With HSE06, we obtain for monoclinic Li2MnS6Ti2 (C2/m, no. 12) a theoretical band gap of 0.9 eV.